DFT results

- LuThSe4 (space group P4mm): optB86b-vdW ρ 8.47 g/cm^3, energy relative to the most stable decomposition products 150 meV atom⁻¹, N(EF) 0.34 per eV per atom
- potassium tetrahydroaluminate (space group I41/a): r²SCAN+rVV10 ρ 1.33 g/cm^3, energy relative to the most stable decomposition products -29 meV atom⁻¹, cohesive energy per atom 2.61 eV atom⁻¹ [experiment: KAlH4 (Pnma): density = 1.24 g/cm³]
- AlRhV2O8 (space group Cm): DFT (r2SCAN) ρ 4.43 g/cm^3, cohesive energy per atom 5.74 eV atom⁻¹
- GeI2 (space group Pnma): r²SCAN+rVV10 ρ 5.00 g/cm^3, energy relative to the most stable decomposition products 25 meV atom⁻¹, cohesive energy per atom 2.61 eV atom⁻¹ [experiment: GeI2 (P-3m1): cohesive energy = 2.31 eV per atom (heats of formation)]
- Mg2PdPt4Zn3 (space group P4mm): DFT (r2SCAN) ρ 12.91 g/cm^3, energy relative to the most stable decomposition products -2 meV atom⁻¹, cohesive energy per atom 4.21 eV atom⁻¹, N(EF) 0.21 per eV per atom
- scheelite calcium wolframate: DFT (r2SCAN) ρ 6.14 g/cm^3, cohesive energy per atom 6.44 eV atom⁻¹ [experiment: density = 6.06 g/cm³ (phosphor)]
- LiAl2B4 (space group Immm): DFT (r2SCAN) ρ 2.66 g/cm^3, cohesive energy per atom 4.97 eV atom⁻¹, N(EF) 0.117 per eV per atom
- CaAu (space group Cmcm): DFT (r2SCAN) ρ 7.81 g/cm^3, energy relative to the most stable decomposition products -43 meV atom⁻¹, cohesive energy per atom 3.60 eV atom⁻¹, N(EF) 0.63 per eV per atom
- CaMg2Ag (space group Cmcm): DFT (PBEsol) ρ 3.39 g/cm^3, N(EF) 0.54 per eV per atom
- ZrBeSi (space group P63/mmc): DFT (r2SCAN) ρ 4.90 g/cm^3, N(EF) 0.12 per eV per atom [experiment: density = 4.95 g/cm³ (filled NiAs type, X-ray diffraction)]
- Li2BaP2 (space group I4/mmm): r²SCAN+rVV10 ρ 3.59 g/cm^3, energy relative to the most stable decomposition products -30 meV atom⁻¹, cohesive energy per atom 3.52 eV atom⁻¹
- La6LuIn (space group Fm-3m): DFT (r2SCAN) ρ 6.90 g/cm^3, energy relative to the most stable decomposition products 39 meV atom⁻¹, cohesive energy per atom 3.95 eV atom⁻¹, N(EF) 1.29 per eV per atom
- Hg2UO4 (space group P2/m): r²SCAN+rVV10 ρ 9.54 g/cm^3, energy relative to the most stable decomposition products 11 meV atom⁻¹, cohesive energy per atom 4.67 eV atom⁻¹
- Li5Cu2Ge2 (space group P-3m1): DFT (r2SCAN) ρ 4.11 g/cm^3, energy relative to the most stable decomposition products -4 meV atom⁻¹, cohesive energy per atom 2.92 eV atom⁻¹, N(EF) 0.13 per eV per atom
- Nd2CoAlO6 (space group P21/m): r²SCAN+U ρ 7.33 g/cm^3, energy relative to the most stable decomposition products -5 meV atom⁻¹
- NaAgF4 (space group C2/m): DFT (r2SCAN) ρ 4.24 g/cm^3, energy relative to the most stable decomposition products 18 meV atom⁻¹, cohesive energy per atom 3.12 eV atom⁻¹ [experiment: NaAgF4 (KBrF4 type, I4/mcm): density = 4.23 g/cm³ (powder, X-ray density)]